{"compound": "F3LiMn", "space_group": "R-3", "method": "r²SCAN", "remark": "not the ground state", "maximum spin magnetic moment on a single atom [Bohr magnetons]": 4.231}
{"compound": "MoN2W", "space_group": "Imm2", "system": "uniaxial [100] strain of +1%", "method": "GGA-PBE", "calculated energy gap [eV]": 0.00}
{"compound": "FePd2Pt", "space_group": "Fm-3m", "method": "GGA-PBEsol", "magnetic moment [μB per atom]": 0.96}
{"compound": "BInNP", "space_group": "P3m1", "system": "-2.4% equibiaxial strain in (0001), other strain components zero", "method": "GGA-PBEsol", "lowest optical phonon frequency at Γ (imaginary shown as negative) [cm⁻¹]": 124.3}